Computed values

Crystal & Symmetry & Case & Method & Remark & Surface energy γ [J/m²] \\
\hline
TaZn₈(1 0 0) slab & I4/mmm & 8.2 Å film & HSE06 & doubtful: it includes the strain energy of another functional's geometry & 0.88 \\